{"compound": "SiO₂ (amorphous, surface OH: 4.1 nm⁻²)", "system": "band of the bend of OH bonded to Si (mixed with the antisymmetric Si-O stretch of O bonded to two Si; the higher in wavenumber of 2 such; one mode per cell) at the reacting site before the step O-H* + O-SiH3* → (O)2SiH2* + H2 (earlier: SiH3(NiPr2) binds at O-H and loses NiPr2 as HNiPr2), cell area 1.5 nm²", "method": "PBEsol", "remark": "not checked against measurements; one small patch, and a learned potential made the glass; rough, from few k-points", "infrared intensity (per cell, summed over both in-plane directions) [km/mol]": 170}